Compound	Symmetry	System	experiment	Functional	Result
Al(SeH)Se	Pm	-	-	r2SCAN+D4	average volume per atom 22 A^3/atom
tetragonal NaBa4Sb3O	I4/mcm, #140	-	-	r2SCAN+rVV10	total magnetic moment per atom 0.0 μB per atom
rucklidgeite (PbBi2Te4)	R-3m	-	density 7.93 g/cm³ (trigonal, X-ray density)	r2SCAN+rVV10	crystal density 7.78 g cm⁻³; energy relative to competing phases -2 meV per atom; cohesive energy E_c 2.94 eV atom⁻¹
AgCuZnO4	Imma	-	-	DFT (r2SCAN)	highest Γ-point phonon frequency without LO–TO splitting 686 cm^-1
chalcopyrite CuAlS2	I-42d	-	refractive index 2.4 (chalcopyrite)	r2SCAN, of the electrons alone	refractive index (RI) 2.449; birefringence 0.021
ReB2-type osmium diboride	-	wavelength: 208, thickness: 10	-	r2SCAN, from the optical spectrum	ω_p,intra 3.95 eV
InGaS2	Cm	-	-	DFT (r2SCAN)	ion-clamped dielectric constant 6.69
Ge23Si4	Fd-3m	gap: HSE06, wavelength: 589, thickness: 500	-	r2SCAN+rVV10	computed Kane energy E_P of the lowest direct interband transition 0.00 eV